Simulation summary

cubic TiNaRbF6 (110) [F-43m], 6.0 Å thin film / DFT-PBEsol (remark: doubtful: it includes the strain energy of another functional's geometry) / surface energy γ: 0.27 J/m^2
1T-chromium ditelluride [P-3m1] / rev-vdW-DF2 / atomic volume: 25.2 Å3/atom
NiAs-type chromium antimonide (11-20), 4.0 Å thin film / DFT-PBE / mean distance to the closest neighbouring atom: 2.704 Å / film thickness (nucleus to nucleus): 2.927 Å / shortest interatomic distance d_min: 2.704 Å
rock-salt hafnium nitride (001) [Fm-3m], 13.6 Å thin film / DFT-PBEsol (remark: doubtful: it includes the strain energy of another functional's geometry) / surface energy γ: 1.71 J/m^2
tetragonal AlSc4N5 [I4/m] / DFT-PBEsol (remark: without LO-TO splitting) / highest phonon wavenumber at q = 0 (without LO–TO splitting): 593 cm-1
orthorhombic Sn2MgGe3O6 [Pmm2] / r2SCAN+rVV10 / ρ: 5.204 g/cm³ / mean distance to the closest neighbouring atom: 2.038 Å / unit-cell parameter a: 3.528 Å / lattice constant b: 11.50 Å / unit-cell parameter c: 4.528 Å / mean interatomic distance between tin and its 4 nearest neighbouring atoms: 2.200 Å
hexagonal AuLi2P [P63/mmc], cadmium atom occupying a lithium lattice site (Cd_Li), 1-in-16 replacement / r2SCAN+SOC / density of states within about 0.4 eV of the Fermi energy: 0.120 states/eV per atom
cubic GaIn3Br3 [Pm-3m], aluminum atom occupying a gallium lattice site (Al_Ga), 1-in-4 replacement / SevenNet-0 (machine-learned potential) / substitutional energy: 0.24 eV
Si4SeS7, two-dimensional (2D) nanosheet / DFT-PBEsol / VBM depth below vacuum: 6.42 eV
orthorhombic lead fluoride [Immm], (110) biaxial strain, ε∥ = +1.6% / HSE06@PBE / calculated maximum bandgap in the neighbourhood of the Fermi energy: 5.670 eV / calculated HOMO-LUMO energy gap ΔEHL: 5.670 eV; vs expt.: unstrained PbF2 (phase not stated): band gap 5.8 eV (300 K)
cubic cobalt ferrite [Fd-3m] / DFT-PBE / unit-cell parameter a: 8.137 Å / ρ: 5.785 g/cm³ / mean distance to the closest neighbouring atom: 1.929 Å / mean interatomic distance between iron and its 6 nearest neighbouring atoms: 1.946 Å; vs expt.: a = 8.38 Å (spinel, 293 K), density 5.29 g/cm³ (spinel, X-ray density)
rhombohedral NbTaCN (11-20) [R3m], 6.3 Å thin film / DFT-PBE / surface energy γ: 2.70 J/m^2
BaSrTi2O6 [P4mm], neutral Ti vacancy (6-fold site), 30-atom cell / PBE+U (remark: doubtful: the moment doesn't fit the electron count, so bands are partly filled on this k-mesh) / calculated maximum bandgap in the neighbourhood of the Fermi energy: 1.787 eV / calculated HOMO-LUMO energy gap ΔEHL: 0.000 eV; vs expt.: Ba0.5Sr0.5TiO3 (alloy, Pm-3m): optical gap 3.96 eV (film)
CoNiSi2 [Pmn21], (010) surface, 10.3 Å film / DFT-PBEsol / mean distance to the closest neighbouring atom: 2.258 Å / film thickness (nucleus to nucleus): 9.461 Å / shortest interatomic distance d_min: 2.253 Å
monoclinic zirconium titanate [C2/m] / DFT-PBEsol / unit-cell parameter a: 12.71 Å / lattice constant b: 3.866 Å / unit-cell parameter c: 6.766 Å / ρ: 4.245 g/cm³ / mean distance to the closest neighbouring atom: 1.909 Å / conventional unit cell angle β: 107.1 degrees; vs expt.: ZrTiO4 (orthorhombic, Pbcn): density 5.15 g/cm³ (theoretical density from unit cell)
triclinic ZnLiPTeSe3 [P1] / PET-OMAD-S (machine-learned potential) / B0: 23 GPa
monoclinic GeSiO4 (010) [P21/c], 6.6 Å thin film / HSE06@PBE / VBM depth below vacuum: 9.87 eV
rhombohedral GeSi7 [R3m], neutral hydrogen interstitial (H_i), 32-atom supercell / DFT (LDA) / calculated HOMO-LUMO energy gap ΔEHL: 0.000 eV
rhombohedral CdBe3S2Te2 [R3m], neutral tellurium vacancy defect (Vac_Te) (site 2 of 2), 32-atom supercell, referenced to the pure elements / WC (remark: doubtful: it includes the strain energy of another functional's geometry) / defect formation enthalpy ΔHf: 4.74 eV
tetragonal zinc sulfate (100) [I-4], 10.0 Å thin film / DFT-PBE / mean distance to the closest neighbouring atom: 1.565 Å / film thickness (nucleus to nucleus): 9.338 Å / shortest interatomic distance d_min: 1.438 Å
monoclinic TaAsP (100) [C2/m], 12.1 Å thin film / HSEsol / calculated E_gap: 0.00 eV
rhombohedral Al2CS (11-20) [R3m], 13.8 Å thin film / HSEsol / calculated E_gap: 1.58 eV
CsCl-type cesium iodide (110) [Pm-3m], 15.9 Å thin film / rSCAN / VBM depth below vacuum: 5.21 eV; vs expt.: CsI (Pm-3m): ionisation energy 6.4 eV (photoemission threshold)
rhombohedral ZnCd4Te5 [R3m] / optB88-vdW / electron band mass: 0.06 m_e